DFT results

1. O vacancy capturing one H in amorphous Sn-Zn-O (Sn:Zn = 2:1), averaged over sites: r²SCAN + transition-state theory (remark: a learned potential made the glass; not checked against measurements) log10(rate/s⁻¹) at T = 100 °C, metal-bound H hopping to another metal by the lowest-barrier path, charge +1 -12.1, log10(rate/s⁻¹) at T = 250 °C, metal-bound H hopping to another metal by the lowest-barrier path, charge +1 -5.0, log10(rate/s⁻¹) at T = 400 °C, metal-bound H hopping to another metal by the lowest-barrier path, charge +1 -1.1
2. interstitial Si near the interface of HfO2/SiO2 on Si(001), 2.6 Å into the amorphous SiO2 from interface 1, the upper (001) face of Si against SiO2, bonded to 2 O at charge +2, bonded to 1 O + 2 Si at charge -2: HSE06 (remark: one site in one model; one charge is only metastable; includes a wider rearrangement of the stack; the defect moves or rebonds away from this site; its depth differs with its charge; this method missed its lab check) E_t − E_v (+2/0), Si -0.53 eV, E_C − E_t (+2/0, Si) 1.65 eV, ε(+2/0) − E_VBM, a-SiO2 3.24 eV, (+2/0) charge transition level below the CBM of amorphous SiO2 4.23 eV, ε(+2/0) − E_VBM, a-HfO2 2.67 eV, (+2/0) charge transition level below the CBM of amorphous HfO2 2.89 eV
3. bare Ge(100) in the p(2×2) buckled-dimer reconstruction, C atom (in C2H5; bonded to 2 H and C, and to Ge of the surface) of reacted AlEt3 (split into C4H10Al (on Ge) and C2H5 (on Ge)), surface concentration Γ = 0.78 nm⁻²: r²SCAN ΔSCF on r²SCAN+rVV10 geometries (remark: its lab check passed, but had no case like this; other products may be lower) E_B(C 1s) (adsorbate-free surface E_vac = 0, calibrated to one experimental line) 288.64 eV
4. amorphous Ga-Zn oxide (Ga:Zn = 5:1), O atom (bonded to 3 Ga; 3.11 Å from the defect) at an O vacancy with two H 2.7 and 4.2 Å away (charge +2; as one H on metal and a hydroxyl; the missing O was bonded to 3 Ga; the metals nearest to the vacant site are Ga at 2.0 Å, Ga at 2.1 Å, Ga at 2.4 Å, Ga at 2.8 Å and Ga at 3.4 Å): LAK on r²SCAN geometries (remark: such values missed their lab check; a learned potential made the glass) ¹⁷O C_Q 6.23 MHz
5. 3C-SiC (F-43m), Al on Si's site next to B on Si's site, 3C polytype, charge -1, spin 1/2, about Cs symmetry, nucleus: Al with 4 C at 1.96 to 2.12 Å, part of the defect, 2.12 Å from the atom with the most spin: PBEsol on HSE06 geometries (remark: the isotropic part lacks core polarization) ²⁷Al Fermi contact coupling A_iso -1.30 MHz, ²⁷Al dipolar hyperfine coupling b (A_∥ = a_iso + 2b) 11.0 MHz
6. hydroxylated m-HfO2(001) slab with 7.6 bridge-bonded OH per nm² of surface, C atom (in C4HF6; bonded to 2 F and C) of reacted hexafluorobutadiene (turned into C4HF6 (with H from the slab, on Hf and O)), surface concentration Γ = 0.95 nm⁻²: r²SCAN on r²SCAN+rVV10 geometries (remark: other products may be lower) ground-state partial charge on C from Bader analysis 1.16 e
7. β-PbF2 (111) facet, reaction Pb* + F* + C2H6(g) → Pb(C2H5)* + HF(g) at a top Pb atom (originally bonded to 7 F), surface unit cell of 1.35 nm²: HSE06-D3(BJ)//r²SCAN+rVV10 (remark: not checked against measurements; may include a rearrangement of the surface) reaction energy of ligand uptake 2.58 eV
8. CHCHCCHCCH(ads) → CHCHCCHCC(ads) + H(ads) on the Ir(100) surface: harmonic transition-state theory on rev-vdW-DF2 (remark: this method missed its lab check on barriers) log10 of the forward rate coefficient in s⁻¹ at 200 °C 4.5, log10 of the forward rate coefficient in s⁻¹ at 300 °C 6.1, log10 of the forward rate coefficient in s⁻¹ at 400 °C 7.2, base-10 logarithm of the per-site reverse rate constant in s⁻¹ at 300 °C and unit coverages 6.3
9. Si–O bond-breaking reaction of H3PO4 with the tin silicate cluster SiF3-OSn(OH)3 in water, explicit solvation by 3 further H2O, 1 mol dm⁻³ etchant, by an associative mechanism: LC-ωPBE-D3(BJ)/SMD//B3LYP-D4 (remark: this method missed its lab check; the metal has fewer neighbors than in many solids, so may react far more easily than its film; the metal may hold too few waters; forms with a further bridge, which can be much lower, were left out) activation free energy at 25 °C (largest rise from the reactants or any earlier minimum) 35.7 kJ/mol, lg(k/s⁻¹) per bond from Eyring theory at 25 °C and c(etchant) = 1 mol/L 6.5
10. MoSi2 (moly disilicide) (I4/mmm, #139), Si on Mo's site paired with one Mo vacancy: r²SCAN + transition-state theory with r²SCAN vibrations (remark: this method missed its lab check on diffusion in compounds; a lower path may exist) base-10 logarithm of the c-axis defect diffusivity in cm²/s at 300 °C -56.5
11. ZrC (zirconium(IV) carbide) (Fm-3m, #225), (110)[1-10] shear loading, all other σ_ij = 0: r2SCAN (remark: past the first instability in r2SCAN) strain normal to the shear plane at 14% shear strain 2.2 %, strain normal to the shear plane at 17.5% shear strain 3.4 %, strain normal to the shear plane at 21% shear strain 4.8 %, strain normal to the shear plane at 24.5% shear strain 6.5 %, strain normal to the shear plane at 28% shear strain 8.3 %, strain normal to the shear plane at 31.5% shear strain 10.3 %
12. TiN (titanium(III) nitride) (Fm-3m, #225), randomly placed Cu atoms on Ti sites, concentration 6% on the titanium sublattice, 2.9 per 100 sites overall: r²SCAN on PBEsol geometries rough proportion of the projected density of states (PDOS) at the Fermi energy due to titanium 87 %, rough proportion of the projected density of states (PDOS) at the Fermi energy due to nitrogen 11 %, rough proportion of the projected density of states (PDOS) at the Fermi energy due to copper 2 %